r2SCAN gives intermetallic Hf2V3W [R-3m] an unscreened Drude plasma energy of 3.51 eV, a lowest bare plasma energy over all polarisations of 3.39 eV, a lowest volume plasmon energy Ep of 19.61 eV, a percentage of solar radiation absorbed by an opaque slab of 38 %, a luminous transmittance of a 10 nm thick film of 12 % and a spectral width of the indefinite-permittivity range of 0.00 eV.
r²SCAN+rVV10 predicts that the potassium cerium uranium sulfide KCeUS4 [Imma] has an E_form of -1.92 eV atom⁻¹.